{"compound": "gas-phase reaction Sc(OMe)3 → ScH(OMe)2 + HCHO", "method": "r2SCAN-D4//PBE0-D3(BJ)", "remark": "not checked against measurements", "reaction enthalpy at 298 K [kJ/mol]": 277.3}
{"compound": "gas-phase reaction WF6 + Si(OH)(NH2)3 → W(OSi(NH2)3)F5 + HF", "system": "second reactant: a molecular model of a silanol on nitride; surface modeled: silicon nitride", "method": "PW6B95-D3(BJ)//ωB97X-D3(BJ)", "remark": "not checked against measurements", "reaction enthalpy at 298 K [kJ/mol]": -36.9}
{"compound": "the gas-phase ligand exchange SiH3N(CH3)2 + AlH(CH3)2 → SiH4 + Al(N(CH3)2)(CH3)2", "method": "r2SCAN-D4//ωB97X-D3(BJ)", "remark": "not checked against measurements", "reaction enthalpy at 298 K [kJ/mol]": -56.7}
{"compound": "gas-phase reaction Al(CH3)ClI → AlI + CH3Cl", "method": "ωB97M(2)//PBE0-D3(BJ)", "remark": "not checked against measurements", "reaction enthalpy at 298 K [kJ/mol]": 285.3}
{"compound": "addition channel of the gas-phase MoOCl4 + H2 reaction leading to MoH(OH)Cl4", "method": "CCSD(T)//ωB97X-D3(BJ)", "remark": "not checked against measurements", "reaction enthalpy at 298 K [kJ/mol]": 81.0}
{"compound": "gas-phase reaction InMe2(vinyl) → InHMe2 + C2H2", "method": "CCSD(T)//PBE0-D3(BJ)", "remark": "not checked against measurements", "reaction enthalpy at 298 K [kJ/mol]": 155.7}
{"compound": "gas-phase oxidative addition of Si2H6 to Ir(acac)(CO) to give Ir(SiH3)2(acac)(CO)", "system": "acac: acetylacetonate", "method": "ωB97M-V//ωB97X-D3(BJ)", "remark": "this method missed its lab check on transition metals' reaction enthalpies", "reaction enthalpy at 298 K [kJ/mol]": -291.9, "Gibbs energy of reaction at 100 °C and 1 bar [kJ/mol]": -227.3, "Gibbs energy of reaction at 200 °C and 1 bar [kJ/mol]": -209.5, "Gibbs energy of reaction at 300 °C and 1 bar [kJ/mol]": -191.7, "Gibbs energy of reaction at 400 °C and 1 bar [kJ/mol]": -174.1}
{"compound": "the gas-phase ligand exchange NbH3Cp2 + SiH3N(CH3)2 → NbH2(N(CH3)2)Cp2 + SiH4", "method": "PBE0-D3(BJ)//ωB97X-D3(BJ)", "remark": "not checked against measurements", "reaction enthalpy at 298 K [kJ/mol]": 75.9}
{"compound": "the gas-phase reaction Si(NEtMe)(OMe)3 → Si(NHMe)(OMe)3 + C2H4", "method": "PBE0-D3(BJ)", "remark": "not checked against measurements", "reaction enthalpy at 298 K [kJ/mol]": 91.5, "reaction entropy at 298 K and 1 bar [J/(mol K)]": 174}
{"compound": "the gas-phase reaction Y(nPr)3 → YH(nPr)2 + propene", "method": "ωB97M-V//PBE0-D3(BJ)", "remark": "not checked against measurements", "reaction enthalpy at 298 K [kJ/mol]": 101.7, "Gibbs energy of reaction at 298 K and 1 bar [kJ/mol]": 49, "Gibbs energy of reaction at 500 K and 1 bar [kJ/mol]": 11, "Gibbs energy of reaction at 700 K and 1 bar [kJ/mol]": -27}
{"compound": "gas-phase reaction CpH → Cp + H", "method": "PBE0-D3(BJ)", "reaction enthalpy at 298 K [kJ/mol]": 330.7, "reaction entropy at 298 K and 1 bar [J/(mol K)]": 127}
{"compound": "the gas-phase reaction Ga(NEt2) → Ga(NHEt) + C2H4", "method": "CCSD(T)//PBE0-D3(BJ)", "remark": "not checked against measurements", "reaction enthalpy at 298 K [kJ/mol]": 75.5}
{"compound": "protonolysis reaction TaBr5(g) + N2H4(g) → Ta(NH2NH)Br4(g) + HBr(g)", "method": "PBE0-D3(BJ)//ωB97X-D3(BJ)", "remark": "the same calculation in ωB97M-V missed its lab check on transition metals' reaction enthalpies", "reaction enthalpy at 298 K [kJ/mol]": -29.5}
{"compound": "gas-phase reaction Se(NEtMe)2 → Se(NHMe)(NEtMe) + C2H4", "method": "PBE0-D3(BJ)", "remark": "not checked against measurements", "reaction enthalpy at 298 K [kJ/mol]": 93.8, "reaction entropy at 298 K and 1 bar [J/(mol K)]": 168}
{"compound": "vapor-phase reaction of the amidinate Rh(Me-amd)(CO) with HCl yielding RhH(Me-amd)Cl(CO)", "system": "Me-amd: N,N'-dimethylacetamidinate", "method": "PBE0-D3(BJ)//ωB97X-D3(BJ)", "remark": "the same calculation in ωB97M-V missed its lab check on transition metals' reaction enthalpies", "reaction enthalpy at 298 K [kJ/mol]": -139.2}
{"compound": "gas-phase reaction HfCpCl3 + cyclo[NHSiH2NHSiH2] → Hf(cyclo[NSiH2NHSiH2])CpCl2 + HCl", "system": "second reactant: a molecular model of a silazane ring of two Si; surface modeled: silicon nitride", "method": "PBE0-D3(BJ)//ωB97X-D3(BJ)", "remark": "not checked against measurements; a structure keeps a stray imaginary mode", "reaction enthalpy at 298 K [kJ/mol]": 56.0}
{"compound": "gas-phase reaction CH3N(CH3)CHO → CH3N(CH3)CO + H", "method": "r2SCAN+rVV10//PBE0-D3(BJ)", "remark": "not checked against measurements", "reaction enthalpy at 298 K [kJ/mol]": 378.6}
{"compound": "gas-phase reaction ZnI2 → ZnI + I", "method": "r2SCAN+rVV10//PBE0-D3(BJ)", "reaction enthalpy at 298 K [kJ/mol]": 304.7}
{"compound": "gas-phase reaction WO2Br2 + NH3 → WO2Br(NH2) + HBr", "method": "ωB97M(2)//PBE0-D3(BJ)", "remark": "not checked against measurements", "reaction enthalpy at 298 K [kJ/mol]": 42.2}
{"compound": "gas-phase reaction Nb(NMe2)5 + H2O → Nb(NMe2)4(OH) + HNMe2", "method": "ωB97M(2)//PBE0-D3(BJ)", "remark": "not checked against measurements", "reaction enthalpy at 298 K [kJ/mol]": -42.4}
{"compound": "the gas-phase reaction Zn(iPr-amd)(C2H5) → Zn(C2H5) + iPr-amd", "system": "iPr-amd: N,N'-diisopropylacetamidinate", "method": "PBE0-D3(BJ)", "remark": "not checked against measurements", "reaction enthalpy at 298 K [kJ/mol]": 344.7, "reaction entropy at 298 K and 1 bar [J/(mol K)]": 191}
{"compound": "gas-phase reaction B(NEt2)3 + H2S → B(NEt2)2(SH) + HNEt2", "method": "ωB97M(2)//PBE0-D3(BJ)", "remark": "not checked against measurements", "reaction enthalpy at 298 K [kJ/mol]": 19.8}
{"compound": "bimolecular gas-phase exchange TiF4 + AlCl3 → TiClF3 + AlCl2F", "method": "r2SCAN-D4//ωB97X-D3(BJ)", "remark": "not checked against measurements", "reaction enthalpy at 298 K [kJ/mol]": 2.5}
{"compound": "gas-phase reaction Si(NCO)4 + HF → SiF(NCO)3 + HNCO", "method": "ωB97M-V//PBE0-D3(BJ)", "remark": "not checked against measurements", "reaction enthalpy at 298 K [kJ/mol]": -51.5, "Gibbs energy of reaction at 298 K and 1 bar [kJ/mol]": -63, "Gibbs energy of reaction at 500 K and 1 bar [kJ/mol]": -72, "Gibbs energy of reaction at 700 K and 1 bar [kJ/mol]": -81}